crystal; symmetry; case; functional; remark; result
α-cristobalite SiO2(101) with 4.9 Si-H per nm²; -; recoil ejection of SiH from the surface, COM kick to SiH along the outward normal, E_recoil = 23.13 eV, 3 Si-O bonds to slab, group's Si at depth 1.35 Å from topmost atom, A_cell = 1.63 nm², T = 0 K, one run; r2SCAN molecular dynamics; -; "outward normal displacement Δz of SiH at 4.42 fs 0.53 Å; outward normal displacement Δz of SiH at 9.01 fs 1.02 Å; outward normal displacement Δz of SiH at 14.61 fs 1.51 Å; outward normal displacement Δz of SiH at 21.82 fs 2.01 Å; outward normal displacement Δz of SiH at 30.76 fs 2.51 Å; outward normal displacement Δz of SiH at 42.21 fs 3.03 Å"
amorphous multicomponent oxide with In, Ga and Zn cations in a mole ratio of 2:3:1; -; "O atom (neighbours Ga at 1.87 Å (which has 4 O), In at 2.09 Å (4 O), In at 2.14 Å (5 O); 2.57 Å from the defect) at an O vacancy holding one H (charge 0; as H on metal; the missing O was bonded to 2 In, 1 Ga and 1 Zn; nearest metals In at 1.9 Å, In at 2.0 Å, In at 2.6 Å, In at 2.8 Å and Ga at 3.4 Å)"; HSE06 on r2SCAN geometries; "a learned potential made the glass; this form is never the stable one in HSE06"; "atomic s spin population ρ_s in the PAW sphere 0.008 electrons; spin-up minus spin-down p occupancy of the atom's PAW sphere 0.070 electrons"
CF2O(ads) on Mo(110); -; -; r2SCAN+rVV10//rev-vdW-DF2; "the same calculation in rev-vdW-DF2 missed its lab check; some starts fell apart, so it may be short-lived"; "binding energy to the surface (negative if bound) -1.67 eV; formation energy w.r.t. H2O(g) + CH4(g) + HF(g) + H2(g) 1.33 eV"
melt-quenched amorphous InGaZnO4 (quench rate 3 K/ps); -; "In atom (neighbours O at 2.10, 2.12, 2.16, 2.23, 2.24 and 2.41 Å; nearest metal Zn at 2.95 Å; 4.71 Å from the defect) at an O vacancy (charge +1; the missing O was bonded to 1 Ga and 3 Zn; nearest metals Ga at 1.8 Å, Zn at 2.1 Å, Zn at 2.9 Å, Zn at 3.1 Å and Ga at 3.3 Å)"; LAK on r2SCAN geometries; "not checked against measurements; a learned potential made the glass; it may ionize in a larger cell; the isotropic part lacks core polarization; this form is never the stable one in HSE06"; "¹¹⁵In Fermi contact hyperfine coupling 45.8 MHz; principal hyperfine parameter A_ii of ¹¹⁵In (smallest in magnitude) 44.7 MHz; principal value of A(¹¹⁵In) with the second-largest magnitude 45.0 MHz; largest-magnitude principal value of the ¹¹⁵In hyperfine tensor 47.7 MHz"
zinc-blende InP; F-43m; (H(i) + H(i)) complex, most stable geometry for each charge state; hybrid DFT (HSE06); -; "change in defect formation energy at -1.5% volumetric strain under hydrostatic deformation, charge state 0 37 meV; change in defect formation energy at +1.5% volumetric strain under hydrostatic deformation, charge state 0 -35 meV; strain-induced change in formation energy of the defect in charge state 0, most favourable orientation, (001) biaxial strain of -2% 41 meV; strain-induced change in formation energy of the defect in charge state 0, most favourable orientation, (001) biaxial strain of +2% -58 meV; strain-induced shift in formation energy for the lowest-energy defect orientation, uniaxial stress along [110], -1% strain, q = 0 9 meV; strain-induced shift in formation energy for the lowest-energy defect orientation, uniaxial stress along [110], +1% strain, q = 0 -16 meV"
B on W's site in amorphous W2N; -; mean over sites; RPBE on r2SCAN geometries; "not checked against measurements; a learned potential made the glass"; substitutional formation energy referenced to bulk B and bulk W 0.28 eV
dimerized Si(100)-(2×1) slab with one Si–OH and one Si–H bond per dimer (all Si–OH on the same side of the row); -; band of the O-H stretch of OH bonded to Si (3 modes per cell) at the reacting site before the step O-H* + HfCl4 → O-HfCl3* + HCl, supercell cross-section 1.2 nm²; r2SCAN+rVV10; -; "intensity-weighted band centre (harmonic) 3783 cm-1; 0→1 transition wavenumber (Morse oscillator estimate) 3594 cm-1; harmonic frequency with H replaced by D 2754 cm-1"
clean CoSi2(111) with the surface stacking sequence Si/Co/Si; -; O atom (bonded to N, and to Si of the surface) of intact adsorbed N2O, surface coverage 0.91 nm⁻²; RPBE ΔSCF on r2SCAN+rVV10 geometries; "not checked against measurements; at best metastable, as a reacted form is lower"; O 1s binding energy plus the adsorbate-free surface's work function minus the 1s binding energy of O bonded to N in gaseous N2O -5.21 eV
1L-NbOCl2 in the NbOI2-type phase; -; biaxial strain of +2%, optimized from a polar starting geometry; DFT (LDA); not checked against measurements; "lattice constant along the metal-oxygen chain axis 3.898 Å; lattice constant along the halogen-bridged axis 6.722 Å; height difference h between the uppermost and lowermost atomic planes 3.81 Å; metal dimerization (long minus short metal-metal distance across the halogen bridges) 0.829 Å; in-plane 2D polarization 165 pC/m; effective charge from the dipole moment per metal atom divided by its polar displacement 9.8 e"
monoclinic HfO2; P2_1/c; (C(O) + Ta(Hf)) complex, q = +3, 3-coordinate O site, point group C1; HSE06 at r2SCAN's lattice; the structure may be metastable in r2SCAN; average distance between the defect C atom and 2 neighboring O atoms 1.493 Å
a-Si3N4 with 4.3 NH2/nm² and 4.3 NH/nm²; -; "F atom (in HF, which has no bond to the surface; bonded to H; accepting an H bond from N, donating an H bond to F) of reacted NF3 (split into N2 (with N from the slab, with no bond to the surface), 2 × F (on Si) and HF (with H from the slab, with no bond to the surface)), surface coverage 0.86 nm⁻²"; PBEsol ΔSCF on r2SCAN+rVV10 geometries; "its lab check passed, but had no case like this; one small patch, and a learned potential made the glass; the surface is metastable, as it has a lower form; other products may be lower"; F 1s core-level binding energy (CLBE, from the surface's pre-adsorption vacuum level, aligned to one measured peak) 690.23 eV
Ir_Ta in a-Ta36Si14N50; -; average over sites; RPBE on r2SCAN geometries; "not checked against measurements; a learned potential made the glass; some hops differ from the host atom's; only 1 site gave a value; sites were chosen for an easy hop of the host's atom"; solute–vacancy binding energy for an adjacent Ta vacancy (positive = attraction) 0.00 eV
thermal-mode ALD Ru on Ru(0001) (precursor: Ru(Me-amd)2(CO)2, co-reactant: NH3); -; doses: 10 Pa for 2 s then 100 Pa for 10 s, with 5 s purges, Me-amd: N,N'-dimethylacetamidinate; a mean-field microkinetic model on optB88-vdW//rev-vdW-DF2 (worse than guessing on published processes); "this model missed its lab check; the model has no sink for the precursor's carbon, so any that stays limits growth; no sign that the precursor is stable"; upper temperature limit of the ALD window (scanned from 50 to 400 °C) 400 °C
3C-SiC; -; Mg(Si) center, defect charge -2, carrier-phonon scattering not included; PBEsol (partly with r2SCAN force constants) + T-matrix and Boltzmann transport; "the same calculation in r2SCAN missed its lab check on dopants that give free carriers; the defect's scattering is probably a little low; may not be converged in the phonon mesh"; "defect concentration for a 10% reduction in lattice thermal conductivity at 300 K 1.3e+19 cm⁻³; defect concentration for a 50% reduction in lattice thermal conductivity at 300 K 2.9e+20 cm⁻³"
gaseous O3⁻; -; doublet, anion of: ozone; ωB97X-D3(BJ); -; "r(O–O) 1.330 Å; O-O-O angle 115 degrees"
gas-phase dissociative ionization e⁻ + Nb(NtBu)F2 → Nb(NtBu)F⁺ + F + 2 e⁻; -; -; PBE0-D3(BJ)//ωB97X-D3(BJ); not checked against measurements; thermodynamic threshold energy at 0 K 13.10 eV